DFT results

tetragonal ZrIn3 [#139], DFT-r2SCAN optimised crystal structure | PBEsol + Boltzmann transport with a constant relaxation time (remark: the same calculation in r2SCAN missed its lab check on Hall coefficients for a constant mean free path; so anisotropic that a polycrystal's value can lie far from the mean) | ordinary low-field Hall coefficient R_H for B ∥ a at 295 K (negative for electrons): -7.31 ×10⁻¹⁰ m³/C | R_H (ordinary, B → 0, B ∥ c, T = 295 K, negative if electron-like): -4.29 ×10⁻¹⁰ m³/C | direction-averaged initial slope dρ_H/dB of the ordinary Hall resistivity at 295 K (negative if electron-like): -6.30 ×10⁻¹⁰ m³/C
monoclinic HfO2 [P21/c], Te on O's site, on the O site with 3 Hf neighbours at a mean 2.08 Å, net spin 0 μB at charge 0 and 1 μB at charge -1 | HISS (remark: such values missed their lab check) | vertical optical ionization energy, electron to the conduction band, initial charge state -1: 1.49 eV
gas-phase negative ion formation via e⁻ + GeH2 → GeH + H⁻ | CCSD(T)//ωB97X-D3(BJ) (remark: not checked against measurements) | E_th (thermochemical, 0 K): 2.20 eV
isolated Mn atom on a suspended pristine GaSe monolayer | rev-vdW-DF2 on r²SCAN+rVV10 geometries (remark: the same calculation in r2SCAN+rVV10 missed its lab check) | binding strength at the deepest site, measured from the isolated atom (positive if bound): 1.82 eV | energy of the transition state for crossing the sheet, with the free atom as zero: -0.62 eV